First-principles data

optB88-vdW//rev-vdW-DF2 gives SiClCH₂CHCH₂* → CH₂CHCH₂* + SiCl* over the Si-terminated (011) facet of IrSi (b < a < c) (remark: not checked against measurements) a ΔE_rxn (species adsorbed separately) of 0.19 eV. optB88-vdW//rev-vdW-DF2 gives the splitting of surface-bound SiClF₂ into surface-bound SiClF and one fluorine adatom on the molybdenum/silicon-terminated (110) face of tetragonal MoSi₂ (remark: not checked against measurements) a ΔE_rxn (species adsorbed separately) of 0.75 eV. rev-vdW-DF2//r²SCAN+rVV10 predicts that the etch step (*N)2SiF2 + COF2(g) → (*N)SiF3 + *N(COF) (COF2 breaking the Si-N back bond; once the site has reacted with 1 HF) on amorphous Si₃N₄ terminated with 4.3 F atoms and 4.3 NH groups per nm² (at the Si that starts bonded to F at 1.58, F at 1.58, N at 1.72 and N at 1.74 Å, whose 1.72 Å bond breaks, 1.16 nm² cell) (remark: not checked against measurements; its edge-sharing tetrahedra may be unusually reactive; one patch of a glass that a learned potential made; one site of one small amorphous model; the surface is metastable, as it has a lower form) has a ΔE (separated reactants → product) of -1.12 eV. r²SCAN+rVV10//rev-vdW-DF2 gives CH₂C* dissociation into CH₂* and C* on the N/Ti-terminated TiN(100) surface (remark: not checked against measurements) a ΔE_rxn (species adsorbed separately) of 1.82 eV. r²SCAN+rVV10 gives the etch step (*Si)SiCl3 → *SiCl + SiCl2(g) (SiCl2 leaving; once the site has reacted with 2 Cl2) on Si₀.₅Ge₀.₅(100) 2×1 with a single Cl bonded to each dimer atom (1.22 nm² cell) (remark: not checked against measurements; includes the strain of a crowded layer; one random arrangement of the alloy) a ΔE to separated products, best site found of 0.78 eV and an energy of reaction to the adsorbed products, desorption energy not included of 0.64 eV. RPBE//rev-vdW-DF2 predicts that the reaction HCl* → Cl* + H* on Co/Si-terminated CoSi(100) precovered with 8.5 Cl per nm² (1.17 nm² cell) (remark: not checked against measurements; the surface itself rearranges; the layer rearranges into a higher form than its reference, and a lower one may exist) has a ΔE_rxn (species adsorbed separately) of 0.99 eV. rev-vdW-DF2 gives loss of a C atom from CHCC* to the Ru(10-11) surface, leaving CHC* + C* (remark: not checked against measurements) a ΔE_rxn (species adsorbed separately) of -0.85 eV. optB88-vdW//rev-vdW-DF2 gives the reaction Si3H8* → SiH3SiHSiH3* + H* on Ru/Si-terminated CsCl-type RuSi(110) precovered with 1.2 dmbd per nm² (1.7 nm² cell, dmbd: 2,3-dimethylbutadiene) (remark: not checked against measurements; an adsorbate has partly split; it may split as it lands; a bond is so stretched that an adsorbate may be little more than its pieces; an adsorbed state may be short-lived) a ΔE_rxn (species adsorbed separately) of 0.70 eV. optB88-vdW//rev-vdW-DF2 gives Co(C₂H₅)Cl* dissociation into CoCl* and C₂H₅* on Co(0001) (remark: this method puts whole depositions too far uphill) a ΔE_rxn (species adsorbed separately) of 0.24 eV. r²SCAN+rVV10//rev-vdW-DF2 gives the bond scission of adsorbed PF₃ that gives PF₂* and F* on iridium (111) (remark: not checked against measurements) a ΔE_rxn (species adsorbed separately) of 0.59 eV. optB88-vdW//rev-vdW-DF2 gives the surface reaction Ti(CH₃)Cl₃* + H* → TiCl₃* + CH₄* on the Si-terminated (111) surface of C54 TiSi₂ (remark: this method puts whole depositions too far uphill) a ΔE_rxn (species adsorbed separately) of -0.50 eV. r²SCAN+rVV10//rev-vdW-DF2 predicts that breakdown of CHNH already adsorbed on Hf/N-terminated HfN(100) into CH* and NH* (remark: not checked against measurements; the program warned about an electronic state) has a ΔE_rxn (species adsorbed separately) of 0.79 eV. r²SCAN+rVV10//rev-vdW-DF2 predicts that the H₂O(a) + Cl(a) → HCl(a) + OH(a) step at the silicon-terminated (011) plane of PtSi (indexed with b < a < c) (remark: not checked against measurements) has a ΔE_rxn (species adsorbed separately) of 0.48 eV. optB88-vdW//r²SCAN+rVV10 predicts that the reaction Zr(NMe2)4 → Zr(NMe2)3* + NMe2* (Zr(NMe2)4 = tetrakis(dimethylamido)zirconium) on bare W(110) (1.13 nm² cell) (remark: not checked against measurements) has a ΔE_rxn (separated reactants → adsorbed products) of -3.77 eV. optB88-vdW//rev-vdW-DF2 predicts that the N₂H₄* + Cl* → NH₂NH* + HCl* step on the (321) surface of Mo (remark: not checked against measurements) has a ΔE_rxn (species adsorbed separately) of 1.67 eV. r²SCAN+rVV10 gives the reaction Si-O + NH3 → Si-NH2 + H-O of one molecule with one Si-O bond in FSG dielectric (SiOF) with [F] = 7 at.% (Si₃₆F₈O₆₈) (at one 1.61 Å bond picked for a low transition state, with the attacked Si bonded to 1 F and 3 O, and the leaving O to 2 Si at an angle of 135° to the bond) (remark: this method missed its lab check on reaction energies; the glass is a bond-switching model) a reaction energy relative to the gas-phase molecule and the pristine glass (negative = exothermic) of 0.12 eV. r²SCAN+rVV10//rev-vdW-DF2 gives transfer of one H atom from adsorbed cyclo[CH(SiH)CHCHCHCH] to the surface, giving cyclo[CH(Si)CHCHCHCH]*, on the silicon-terminated (111) facet of NiSi₂ (remark: not checked against measurements) a ΔE_rxn (species adsorbed separately) of 0.09 eV. r²SCAN+rVV10//rev-vdW-DF2 gives the reaction C2H4* → CH2CH* + H* on Pt(111) (remark: not checked against measurements) a ΔE_rxn (species adsorbed separately) of -0.07 eV. RPBE//rev-vdW-DF2 gives the surface reaction Al(N(CH₃)₂)2Cl(ads) → Al(N(CH₃)₂)Cl(ads) + N(CH₃)₂(ads) on RhAl(110) with mixed Al/Rh termination (remark: this method puts whole depositions too far uphill) a ΔE_rxn (species adsorbed separately) of 0.14 eV. RPBE//rev-vdW-DF2 predicts that the reaction of adsorbed TiI₂ with adsorbed H to form adsorbed TiI and adsorbed HI on the Al-terminated (110) facet of Al₃Ti (remark: this method puts whole depositions too far uphill) has a ΔE_rxn (species adsorbed separately) of 1.61 eV. RPBE//rev-vdW-DF2 gives the dissociation of adsorbed CH₃CCH into adsorbed CH₃CC and H on the Al/Sc-terminated Al₃Sc(111) surface (remark: not checked against measurements) a ΔE_rxn (species adsorbed separately) of 0.58 eV. optB88-vdW//rev-vdW-DF2 predicts that dissociation of adsorbed CH₃C into CH₂C* and H* on Si-terminated t-WSi₂(112) (tetragonal) (remark: not checked against measurements; the surface itself rearranges) has a ΔE_rxn (species adsorbed separately) of 0.17 eV. optB88-vdW//r²SCAN+rVV10 gives the reaction Ru(tmm)(CO)3 → Ru(tmm)(CO)2* + CO (Ru(tmm)(CO)3 = tricarbonyl(trimethylenemethane)ruthenium) at a full inhibitor layer of aniline (bound by aniline → C6H6N* + H*; 1.4 per nm²) on dried a-SiO₂ substrate with strained Si exposed at the surface and free OH at 1.4 groups/nm² (1.45 nm² cell) (remark: not checked against measurements; one patch of a glass that a learned potential made; the slab has a lower form) a ΔE_rxn (separated reactants → adsorbed products) of 0.40 eV and an overall energy change of reaction from isolated reactants to isolated products of 0.58 eV. rev-vdW-DF2 gives the reaction Al(N(CH3)2)2(dmap)* → Al(N(CH3)2)2* + dmap* on Al/Ni-terminated NiAl(110) (dmap: 1-dimethylamino-2-propoxide) (remark: this method puts whole depositions too far uphill) a ΔE_rxn (species adsorbed separately) of 0.47 eV. optB88-vdW//rev-vdW-DF2 predicts that loss of one H atom from adsorbed CH₂OH to the surface, forming CHOH* and H*, on Al-terminated CuAl₂(001) (θ phase) (remark: not checked against measurements) has a ΔE_rxn (species adsorbed separately) of -0.02 eV. r²SCAN+rVV10//rev-vdW-DF2 predicts that breakdown of CHCHCCC already adsorbed on Ni/Si-terminated NiSi(111) into CHCHC* and C2* (remark: not checked against measurements) has a ΔE_rxn (species adsorbed separately) of -0.19 eV. HSE06-D3(BJ)//r²SCAN+rVV10 with a CCSD(T) cluster correction gives the reaction SiH2(g) → SiH2* (addition to dangling bonds; the Si atom bridges the two sites) at two bonded surface atoms (bare Ge and bare Ge) on otherwise H-covered Ge(110) (1.36 nm² cell) (remark: not checked against measurements; a structure isn't fully relaxed) a reaction energy ΔE, separated reactants → product of -2.68 eV. RPBE//rev-vdW-DF2 gives the fragmentation of Rh(111)-bound BN(C(CH₃)(NCH₃))(CH₃) into adsorbed atomic boron and adsorbed N,N'-dimethylacetamidinate (Me-amd) (Me-amd: N,N'-dimethylacetamidinate) (remark: not checked against measurements) a ΔE_rxn (species adsorbed separately) of 1.22 eV. r²SCAN+rVV10//rev-vdW-DF2 gives *CH₃CHC → *CH₂CHC + *H on Mo₃Si(110) (Si-terminated) (remark: not checked against measurements) a ΔE_rxn (species adsorbed separately) of 0.23 eV. rev-vdW-DF2 gives the reaction CH3C(CH3)CH3* → CH3C(CH2)CH3* + H* on Mo/N-terminated β-Mo2N(001) (remark: not checked against measurements) a ΔE_rxn (species adsorbed separately) of -0.38 eV. optB88-vdW//rev-vdW-DF2 gives *AlF₂I → *AlF₂ + *I on Al₃Ta(110) (Al-terminated) (remark: this method puts whole depositions too far uphill) a ΔE_rxn (species adsorbed separately) of 0.54 eV. r²SCAN+rVV10 gives the reaction O-H* + Mo(MeCp)(CO)2(NO) → O-Mo(CO)2(NO)* + MeCpH (Mo(MeCp)(CO)2(NO) = dicarbonyl(methylcyclopentadienyl)(nitrosyl)molybdenum) on Cu2O(100) with 5.6 bridging OH per nm² (a model of copper's native oxide) (1.43 nm² cell) (remark: not checked against measurements) a ΔE_rxn (separated reactants → adsorbed products) of -0.15 eV, an overall energy change of reaction from isolated reactants to isolated products of 0.53 eV and a gaseous product desorption energy of 0.67 eV.